First-principles data

r²SCAN gives orthorhombic CaTiO3 [Pnma] a mean surface energy of the equilibrium shape of 1.178 J/m², a share of the equilibrium shape on its main form of face of 46 %, a flatness of the equilibrium shape of 1, an elongation of the equilibrium shape of 1, a sphericity of the equilibrium shape of 0.94 and a formation energy of a 5 nm particle of -3.342 eV per atom.

the RPA on formation and cohesion (on r2SCAN's orbitals) predicts that Co3InN [Pm-3m] has a cohesive energy by the RPA of 3.99 eV per atom.

RPBE predicts that the (100) Nb2Te3 surface [C2/m] has an adsorption energy of H by RPBE of 0.44 eV, an adsorption energy of N by RPBE of 0.97 eV and an adsorption energy of H less that of N by RPBE of -0.533 eV.

r2SCAN+rVV10 gives BaAl2Si2O8 [P-3] an energy of formation of -3.30 eV/atom. In experiments on BaAl2Si2O8 (phase not stated), the formation enthalpy is -4222.1 kJ/mol, or -3.3661 eV/atom (298 K).